## Pd6AuIn (P-6m2, hexagonal)
DFT-r2SCAN results
average Pd Bader charge: -0.11 e
average Au Bader charge: -0.17 e
average In Bader charge: 0.86 e

## wurtzite InAs (P6_3mc, hexagonal)
r²SCAN+rVV10 results
In 5s electron count per atom (filled states): 1.0
occupied In 5s band centre relative to the VBM: -5.92 eV
In 5p electron count per atom (filled states): 1.7
As 4s electron count per atom (filled states): 1.5
occupied As 4s band centre relative to the VBM: -10.69 eV
As 4p electron count per atom (filled states): 3.8

## CaPtCu4 (P-6m2, hexagonal)
DFT-r2SCAN results
mean atomic volume: 15.4 Å³ per atom

## K2CaMgBi2 (P-4m2)
r²SCAN+rVV10 results
hull distance: 4 meV per atom
cohesive energy E_c: 2.57 eV atom⁻¹
crystallographic density D_x: 4.28 g/cc
spin-orbit-corrected formation energy per atom: -0.727 eV atom⁻¹